Simulation summary

DFT (r2SCAN) gives TlInN (No. 164) (nonmagnetic calculation) an average volume per atom of 22.2 Å³/atom.
r²SCAN+U predicts that BaNi<sub>7</sub>Co<sub>6</sub>O<sub>18</sub> (No. 2) has an average volume per atom of 9.8 Å³/atom.